According to HSE06 + SOC, the interface of ZnTe with GaSb (substrate: GaSb(110)) has a hole barrier from the first layer into the second of -0.782 eV, a theoretical first layer's gap of 1.953 eV and a theoretical second layer's gap of 0.593 eV. Experimentally, the interface of GaSb with ZnTe has a valence band offset of 0.34 eV (GaSb's edge is the higher, (110) face, crystalline ZnTe on GaSb(110), photoemission).

At the r2SCAN+rVV10 level, a cubic NiAl(110)/enargite Cu3AsS4(010) junction (remark: this method failed a lab check: work of separation) shows a work of separation of 1.78 J/m².